Cmce KO(111) on P-3m1 CaMg2Sb2(0001) by r2SCAN+rVV10 → work of separation W_sep 1.01 J/m^2, closest atomic contact across the interface 2.07 angstrom, interfacial dipole -3.57 eV